DFT results

MgCdO2 (R-3m), +2.4% biaxial strain in the (0001) plane by r2SCAN meta-GGA (remark: without LO-TO splitting) => highest zone-center phonon 496 cm⁻¹
Be2SnSiAs4 (I-4, #82), under biaxial strain of -0.8% in the (110) plane by HISS => volume 20 Å³ per atom
SnGe4Si (Imm2, #44), at 4.5 GPa by rMS-RPBEl => volume 23 Å³ per atom
Cd2SnS2Te (P3m1), on the lattice of Cd2ZnS2Te by HSE06 hybrid DFT => calculated smallest direct gap 1.353 eV
PbO2 (I4/m, #87), uniaxial ε_[110] = -4.5%, ε⊥ = 0 by HSE06 hybrid DFT => calculated smallest direct gap 1.864 eV, energy relative to the unstrained cell 10.34 meV/atom, uniaxial stress, positive in tension -4.270 GPa
Cd3Ga3As3SeS2 (Cm, #8) by SevenNet-0 (machine-learned potential) => bulk modulus 49 GPa
BaSr2Au3O6 (C2/m, #12) by DFT (PBEsol) => longitudinal speed of sound in a polycrystal 3.346 km/s, transverse speed of sound in a polycrystal 1.397 km/s, elastic Debye temperature 172.1 K
Zr2Pd3Ag (P4mm) by DFT (PBEsol) => elastic constant C33 270.2 GPa, elastic constant C44 62.51 GPa, Drude plasma energy (mean over directions) 4.014 eV, Drude plasma energy (in the basal plane) 4.324 eV, Drude plasma energy (along c) 3.308 eV, resistivity times mean free path, ρλ (mean over directions) 18.24 10⁻¹⁶ Ω m²